First-principles data

With r2SCAN+rVV10, we obtain for atomic F adsorbed on α-cristobalite SiO2(101) with 4.9 NH2 per nm² (coverage 0.61 per nm²) (remark: the surface is metastable, as it has a lower form; at best metastable, as a reacted form is lower in r2SCAN+rVV10) a substrate deformation energy E_def,sub of 3.96 eV, an interaction energy (E_int) of the distorted fragments, adsorbate and surface of -5.76 eV, a nonlocal dispersion contribution to the adsorption energy of -0.10 eV, a ΔZPE_ads of 0.07 eV and a highest harmonic ν̃ of the adsorbate of 786 cm⁻¹.